First-principles data

## CaZrPd4P4 in C2/m
GGA-PBEsol results
electronic DOS in a window of about ±0.2 eV centered on the Fermi energy: 0.342 states/eV per atom

## PbGe2 in P-3m1, at the lattice parameters of SnGe2
GGA-PBE results
electronic DOS in a window of about ±0.2 eV centered on the Fermi energy: 0.141 states/eV per atom

## PtNiSi2 in Pmc21, +2.4% uniaxial strain along [010]
SCAN results
electronic DOS in a window of about ±0.2 eV centered on the Fermi energy: 0.268 states/eV per atom

## ZrMoSiGe in Pmmm, P = 3 GPa
LDA results
electronic DOS in a window of about ±0.2 eV centered on the Fermi energy: 0.565 states/eV per atom
mean Fermi speed: 5.405 10⁵ m/s

## PdAu in Pm-3m, at the lattice parameters of PdCu
GGA-PBEsol results
electronic DOS in a window of about ±0.2 eV centered on the Fermi energy: 0.527 states/eV per atom
mean Fermi speed: 5.814 10⁵ m/s
polycrystalline shear modulus in the Voigt-Reuss-Hill approximation: 88.27 GPa
polycrystalline Young's modulus (Hill): 249.7 GPa
C11: 502.5 GPa
C12: 478.0 GPa

## LaZnSbS in P4/nmm, biaxially strained by -3% in the (100) plane
r²SCAN results
remark: doubtful
electronic DOS in a window of about ±0.2 eV centered on the Fermi energy: 0.070 states/eV per atom

## Mn2FeCo in Immm
revPBE results
electronic DOS in a window of about ±0.2 eV centered on the Fermi energy: 1.290 states/eV per atom
mean Fermi speed: 2.343 10⁵ m/s
spin polarisation near the Fermi level: 37.96 %
maximum local spin moment: 2.182 Bohr magnetons

## SiC (carborundum) in P3m1
LDA results
electronic DOS in a window of about ±0.2 eV centered on the Fermi energy: 0.264 states/eV per atom

## CuZnCl4 in P-4m2, biaxially strained by -1.5% in the (001) plane
PBE+D3(BJ) results
electronic DOS in a window of about ±0.2 eV centered on the Fermi energy: 0.601 states/eV per atom
spin polarisation near the Fermi level: -44.13 %
maximum local spin moment: 0.439 Bohr magnetons
E_strained − E_unstrained: 1.196 meV atom⁻¹
average in-plane stress (tensile positive): -0.479 GPa

## NiSi2 in Fm-3m
GGA-PBEsol results
electronic DOS in a window of about ±0.2 eV centered on the Fermi energy: 0.293 states/eV per atom
mean Fermi speed: 6.608 10⁵ m/s

## YMo4N5 in P4/mmm, +1.5% uniaxial strain along [001]
GGA-PBEsol results
electronic DOS in a window of about ±0.2 eV centered on the Fermi energy: 0.735 states/eV per atom
E_strained − E_unstrained: 2.413 meV atom⁻¹
σ (uniaxial, tension positive): 3.234 GPa

## Au2CuInSn4 in P2/m
r²SCAN results
electronic DOS in a window of about ±0.2 eV centered on the Fermi energy: 0.393 states/eV per atom

## CuZnO2 in R-3m, at 12 GPa
r2SCAN+rVV10 results
electronic DOS in a window of about ±0.2 eV centered on the Fermi energy: 0.511 states/eV per atom
mean Fermi speed: 2.337 10⁵ m/s
spin polarisation near the Fermi level: -100 %
maximum local spin moment: 0.627 Bohr magnetons

## CsCl-type LuIr
r²SCAN results
remark: doubtful
electronic DOS in a window of about ±0.2 eV centered on the Fermi energy: 0.163 states/eV per atom
mean Fermi speed: 2.290 10⁵ m/s

## Ta2CN in P3m1
GGA-PBE results
electronic DOS in a window of about ±0.2 eV centered on the Fermi energy: 0.581 states/eV per atom
mean Fermi speed: 3.402 10⁵ m/s

## Ag3Au3Sn2 in Pm
revPBE results
electronic DOS in a window of about ±0.2 eV centered on the Fermi energy: 0.265 states/eV per atom

## Zn5Ge in R32
GGA-PBE results
electronic DOS in a window of about ±0.2 eV centered on the Fermi energy: 0.223 states/eV per atom

## AuAgPd2In2 in P-6m2
GGA-PBEsol results
remark: doubtful
electronic DOS in a window of about ±0.2 eV centered on the Fermi energy: 0.372 states/eV per atom

## In2GaAlSb4 in P3m1
LDA results
remark: doubtful
electronic DOS in a window of about ±0.2 eV centered on the Fermi energy: 0.029 states/eV per atom

## Ti3MoCN3 in Amm2, -2% biaxial strain in the (001) plane
r²SCAN results
electronic DOS in a window of about ±0.2 eV centered on the Fermi energy: 0.298 states/eV per atom

## Mo3Fe3Sn2 in Amm2, -2.4% uniaxial strain along [001]
GGA-PBEsol results
electronic DOS in a window of about ±0.2 eV centered on the Fermi energy: 0.627 states/eV per atom
spin polarisation near the Fermi level: 3.35 %
maximum local spin moment: 2.233 Bohr magnetons
E_strained − E_unstrained: 5.086 meV atom⁻¹
σ (uniaxial, tension positive): -4.445 GPa

## nickeline (nickel monoarsenide) in P63/mmc, biaxially strained by -1% in the (0001) plane
GGA-PBEsol results
electronic DOS in a window of about ±0.2 eV centered on the Fermi energy: 0.528 states/eV per atom
E_strained − E_unstrained: 2.197 meV atom⁻¹
average in-plane stress (tensile positive): -2.554 GPa

## NbMoSi4 in Cmmm
GGA-PBE results
electronic DOS in a window of about ±0.2 eV centered on the Fermi energy: 0.290 states/eV per atom

## HfZrTiN3 in Imm2, biaxially strained by +1.5% in the (001) plane
TPSS results
electronic DOS in a window of about ±0.2 eV centered on the Fermi energy: 0.385 states/eV per atom